Within HSE06 on r2SCAN geometries, one additional Al atom in a low-density amorphous SiO2 network (charge +1, Fermi level at the gap centre, ⟨lowest-energy site⟩ averaged over the simulation cells) (remark: not checked against measurements; the glass is a bond-switching model) is found to have a dissolution energy with respect to a free Al atom of -2.60 eV.
The Sn(Cu) defect in tetragonal CuAl2 (copper dialuminide) (I4/mcm, no. 140) (rich conditions defined by equilibrium with the elemental solids or by vacancy formation energies falling to zero, other intermetallic or compound phases disregarded) was studied in optB86b-vdW on r2SCAN geometries (remark: not checked against measurements), where its solution energy of Sn under Cu-rich conditions, relative to bulk Sn equals 1.89 eV and its solution energy of Sn under Al-rich conditions, relative to bulk Sn equals 1.42 eV.
Carbon trapped by the nickel vacancy in cubic NiAl (nickel monoaluminide) (Pm-3m, no. 221) (C uptake from CH4 with H2 evolution, at a site bordered by 1 Ni and 4 Al, counting the cost of creating the vacancy by moving one Ni to its elemental phase) was studied in r2SCAN (remark: not checked against measurements), where its heat of solution without zero-point correction equals 5.13 eV and its dissolution energy including zero-point vibrational energy equals 4.57 eV.
Within r2SCAN, the Fe(i) defect in orthorhombic NiSi (nickel monosilicide) (Pnma, no. 62) (remark: not checked against measurements; it pushes an atom of Ni off its site) is found to have a solution energy of Fe relative to bulk Fe of 1.29 eV.
Within r2SCAN, Cu interstitial in a-Ti47N33O20 (largest interstitial voids as initial sites, relaxed, arithmetic mean over sites) (remark: not checked against measurements; a learned potential made the glass; the glass settled further at some sites) is found to have a solution energy referenced to bulk Cu of 1.61 eV.
Within RPBE on rescaled r2SCAN geometries, oxygen trapped by the silicon vacancy in orthorhombic TiSi2 (titanium disilicide) (Cmcm, no. 63) (most stable of the nonequivalent Si vacancy sites, O with 1 Si and 2 Ti neighbors, including vacancy formation, O and Si chemical potentials set by O2 gas and pure Si) (remark: not checked against measurements) is found to have a heat of solution without zero-point correction of -0.74 eV and a ZPE-corrected solution energy (ZPE from r2SCAN) of -0.71 eV.
Within RPBE on rescaled r2SCAN geometries, the H(i) defect in tetragonal TiAl3 (titanium trialuminide) (I4/mmm, no. 139) (H at its most stable position, relative to H2 gas) (remark: not checked against measurements) is found to have a heat of solution without zero-point correction of 0.29 eV and a ZPE-corrected solution energy (ZPE from r2SCAN) of 0.33 eV.
Within rev-vdW-DF2 on r2SCAN+rVV10 geometries, one HF molecule in a-SiCN:H (21 at.% H, Si46N32C26H28) (lowest-energy site in one cell, centered 2.22 Å from the nearest atom of the pristine glass, shortest contact H–N 1.60 Å) (remark: not checked against measurements; the glass is a bond-switching model; for the intact gas, which may also react with the glass) is found to have a gas insertion energy E_ins (w.r.t. the free gas, negative for binding) of -0.72 eV.
Fluorine trapped by the aluminum vacancy in tetragonal Ru-Al compound Ru2Al3 (I4/mmm, no. 139) (most stable of the nonequivalent Al vacancy sites, F with 4 Al and 1 Ru neighbors, including vacancy formation, F and Al chemical potentials set by F2 gas and pure Al) was studied in r2SCAN+rVV10 on rescaled r2SCAN geometries (remark: not checked against measurements), where its heat of solution without zero-point correction equals 1.21 eV and its ZPE-corrected solution energy (ZPE from r2SCAN) equals 1.22 eV.
Within DD-PBE0 on r2SCAN geometries, Mn interstitial in a-SiO2 (charge +2, Fermi level at the gap centre, ⟨lowest-energy site⟩ averaged over the simulation cells) (remark: not checked against measurements; a learned potential made the glass) is found to have a dissolution energy with respect to a free Mn atom of -2.14 eV.
Within r2SCAN, Li on Mo's site in MoSi2 (I4/mmm) (remark: not checked against measurements; may not be converged with the cell's size) is found to have a solution energy of Li relative to bulk Li and bulk Mo of 2.93 eV.
Within HSE06 on r2SCAN geometries, an added Ca atom in hydrogenated amorphous silicon carbide with 42% H (SiC:H) (charge +2, Fermi level at the gap centre, ⟨lowest-energy site⟩ averaged over the simulation cells) (remark: not checked against measurements; the glass is a bond-switching model) is found to have a dissolution energy with respect to a free Ca atom of -0.75 eV.
Be interstitial in a-Al2O3 (in the 0 charge state, mean over the most stable site of each cell) was studied in HSE06 on r2SCAN geometries (remark: not checked against measurements; a learned potential made the glass), where its dissolution energy with respect to a free Be atom equals -2.95 eV.
one excess Ru atom in amorphous Si-rich silicon nitride (SiN) hydrogenated to 13 at.% H (in the 0 charge state, mean over the most stable site of each cell) was studied in r2SCAN+rVV10 on r2SCAN geometries (remark: not checked against measurements; the glass is a bond-switching model), where its solution energy referenced to bulk Ru equals 0.46 eV and its dissolution energy with respect to a free Ru atom equals -6.21 eV.
The Ge(Al) defect in cubic Al3Sc (scandium trialuminide) (Pm-3m, no. 221) was studied in r2SCAN (remark: not checked against measurements), where its solution energy of Ge relative to bulk Ge and bulk Al equals 0.33 eV.
Within r2SCAN, an added Mo atom in hydrogenated amorphous silicon carbide with 42% H (SiC:H) (charge +1, Fermi level at the gap centre, ⟨lowest-energy site⟩ averaged over the simulation cells) (remark: not checked against measurements; the glass is a bond-switching model) is found to have a solution energy referenced to bulk Mo of 3.34 eV and a dissolution energy with respect to a free Mo atom of -2.27 eV.